Compound  System  Method  Remark  Result
hydroxylated monoclinic ZrO₂(1̄11) surface (4.5 bridging OH/nm²)  O atom (bonded to H and C, and to Zr of the surface; donating an H bond to O) of intact adsorbed MeOH, surface coverage 0.75 nm⁻²  HSE06 ΔSCF on r2SCAN+rVV10 geometries  not checked against measurements; a bond of the surface opens  chemical shift ΔE_b of the O 1s binding energy relative to O bound to H and C in gaseous methyl alcohol -1.76 eV
elementary step CHCCHCCHCHO* + O* → CHCCHCCHCO* + OH* on Ru(0001)  -  RPBE//rev-vdW-DF2  not checked against measurements  energy change of the surface reaction, each species adsorbed on its own 0.23 eV
Si-I  substitutional Se, net magnetization 1 μB (q = +1), 0 μB (q = 0)  DD-r2SCAN + one-dimensional multiphonon theory with HSE06 coupling  from an extrapolated curve; other routes probably dominate; such values missed their lab check badly, and real capture can be far faster  electron capture cross-section σ_n at 300 K via direct multiphonon emission, defect charge q = +1 before capture 3.7e-18 cm²
aqueous conversion of [Fe(C2H4NO2)(H2O)4]²⁺ (octahedral, sextet, ligand bound by 1 O on N and 1 carbonyl O, protonated at amide N) to [Fe(C2H4NO2)(H2O)5]²⁺ (pentagonal bipyramidal, sextet, ligand bound by 1 O on N and 1 carbonyl O, protonated at amide N)  balanced by liquid water; ligand, in any protonation state: acetohydroxamate  PBE0-D3(BJ)/SMD//B3LYP-D4 with no outer waters  not checked against measurements  Gibbs energy change under standard-state conditions at 25 °C 26.3 kJ mol⁻¹
Q³ α-cristobalite SiO₂(101) surface (4.9 SiOH nm⁻²)  band of the bend of CH bonded to two C and Hf (mixed with the C-C stretch of CH bonded to two C and Hf; O-C stretch of CH3 bonded to O; the 2nd highest in wavenumber of 5 such; 6 modes per cell) at the reacting site after the step O-H* + Hf(MeCp)2Me(OMe) → O-Hf(MeCp)2(OMe)* + CH4, in-plane cell area of 1.6 nm²  r2SCAN+rVV10  not checked against measurements; the product may have lower forms  surface-normal component of the infrared intensity per cell 74 km/mol
amorphous HfO2 with 6.7 OH per nm²  surface Hf atom (bonded to 7 O; 2.6 Å below the adsorbate-free surface's top heavy atom) beside intact adsorbed Sn(NMe2)4, coverage 0.84 per nm²  r2SCAN on r2SCAN+rVV10 geometries  one small patch, and a learned potential made the glass; at best metastable, as a reacted form is lower; a bond of the surface opens  Bader effective charge of hafnium in the ground state 2.65 e; Bader charge on core-ionised Hf, counting the hole's positive charge 2.80 e
gas-phase dissociative ionization e⁻ + Pt(CO)2(SMe2) → Pt(CO)(SMe2)⁺ + CO + 2 e⁻  -  PBE0-D3(BJ)//ωB97X-D3(BJ)  not checked against measurements  minimum energy thermochemically required for the reaction at 0 K 8.73 eV
4H-SiC  O at an interstitial site, most stable configuration on the diffusion path  DD-r2SCAN  unreliable, as a carrier is only weakly bound; not checked against measurements  lowest principal value of the force dipole tensor at defect charge q = -2, Fermi level at the top of the valence band (positive when it dilates the crystal) 11.2 eV; P_2 (principal elastic dipole components ordered P_1 ≤ P_2 ≤ P_3, positive = expansive), q = -2, E_F = E_VBM 11.2 eV; largest elastic dipole eigenvalue at charge -2, Fermi energy at the valence-band maximum (positive if the lattice expands) 22.2 eV